{"compound": "rutile tin(IV) oxide", "system": "defect pair of a vacant oxygen site and zinc on the tin site, charge +1, spin 1/2, about Cs symmetry, nucleus: Sn with 6 O at 2.01 to 2.08 Å, 4.72 Å from the atom with the most spin", "method": "PBEsol on HSE06 geometries", "remark": "the isotropic part lacks core polarization", "isotropic ¹¹⁹Sn hyperfine coupling a [MHz]": 28.2, "axial ¹¹⁹Sn hyperfine coupling b (A∥ = a + 2b) [MHz]": 0.35}